bare rutile SnO$_2$(110), ordered monolayer of the phosphonic acid C12H24F3O3P (R-PO(OH)2 → RPO3H* + H*, R = 12,12,12-trifluorododecyl, H* on a surface anion), 4.66 × 10¹⁴ molecules/cm², 2 per cell / BEEF-vdW on rev-vdW-DF2 geometries (remark: not checked against measurements; sensitive to the slab's thickness; not every molecule is bonded to the surface) / reaction energy per molecule (from the uncoated surface and the gas, negative if favourable): -2.70 eV